Computed values

monoclinic Ge2SiN4 (Pm, monoclinic), C_{N} (site 1 of 8), sublattice concentration 1/16 by DFT-LDA → substitutional energy 3.64 eV
tetragonal Ge2Si(100) (I-4m2, tetragonal), 8.0-Å-thick slab passivated with hydrogen by SCAN → EA 3.29 eV
orthorhombic FeMoAs2 (Pmn21, orthorhombic) by DFT (PBE) → density of electronic states g(E) within roughly 0.4 eV on either side of the Fermi level 0.691 states/eV per atom, spin polarization near EF -45.52 %, largest local magnetic moment (spin contribution) 1.933 μ_B
monoclinic Sn2GeW3O15 (Cm, monoclinic) by DFT (PBEsol) → computed band gap 2.11 eV
NiPt, thin (100)-oriented layer, t_film ≈ 9 Å, surface ∥ parent {111}_cubic, outermost Pt → Pd by DFT (r2SCAN) → density of electronic states g(E) within roughly 0.2 eV on either side of the Fermi level 0.924 states/eV per atom, spin polarization near EF -68.26 %, largest local magnetic moment (spin contribution) 1.066 μ_B
tetragonal Mg6CdZnO8 (P4/mmm, tetragonal), V_{O}^{0} (next to 2 Cd and 4 Mg), periodic cell with 32 atoms by DFT (PBEsol) → average outward breathing displacement of the defect's nearest neighbours -0.075 Å, max. displacement of host atoms 0.608 Å
Pb4SnSe4Te (R3m) by vdW-DF2 (remark: doubtful: it includes the strain energy of another functional's geometry) → E_f -0.48 eV per atom
orthorhombic Zr2TaNb2N5 (Imm2, orthorhombic) by DFT (r2SCAN) → lattice parameter along the a axis 3.162 Å, length of lattice vector b 4.454 Å, c 15.97 Å, density 9.144 g/cm³, average nearest-neighbor distance 2.215 Å, mean bond length at the Zr site for 6-fold coordination 2.238 Å
rhombohedral SbGaSe2Te (R3m, rhombohedral), two-dimensional crystal, 2 layers thick by PBE+D3(BJ) → energy of cleavage 0.49 J m⁻²
Cu3Se2 (P-421m) by DFT (PBEsol) (remark: doubtful: the average over energy may be far from the value at the Fermi level itself, and can even change the other way) → density of electronic states g(E) within roughly 0.4 eV on either side of the Fermi level 0.552 states/eV per atom
chalcopyrite cadmium silicon arsenide (I-42d, tetragonal), Ag_{Cd}, sublattice concentration 1/8 by DFT (r2SCAN) → substitutional energy 1.19 eV
monoclinic Si3GeP4Br4 (C2, monoclinic) by rev-vdW-DF2 → V/N 27.4 Å^3/atom
In3NPAs (Cm), (010) surface, 4.0 Å film by DFT (r2SCAN) → E_surf 0.55 J m⁻²
C15 TiCo2 (Fd-3m), Mn substituting for Ti, 1 in 8 by TPSS → spin polarization near EF -25.19 %, net spin magnetization integrated over the cell 11.57 μ_B, largest local magnetic moment (spin contribution) 3.111 μ_B
SnC3Si8 (Cm) by DFT (PBE) → E_f 0.21 eV per atom
Sn2GeSe6 (C2/m) by PBE+D3(BJ) → V/N 24.3 Å^3/atom